Calculated properties

- KAsTe2 in R3m: PBEsol lowest optical phonon at the zone centre (negative if imaginary) 81.38 cm⁻¹
- tetragonal SnRh2Y in I4/mmm, under +4.5% shear between [110] and [001]: PBEsol density of states within about 0.2 eV of the Fermi level 0.382 states/eV per atom, mean Fermi velocity 5.476 10⁵ m/s, energy relative to the unstrained cell 7.908 meV/atom, shear stress 3.159 GPa
- cubic RuScCa2O6 in Fm-3m: rSCAN (remark: not the ground state) largest spin moment on one atom 2.072 μB
- rhombohedral CdSiF6 in R-3: PET-MAD-S 1.6+D3(BJ) (machine-learned potential) bulk modulus 34 GPa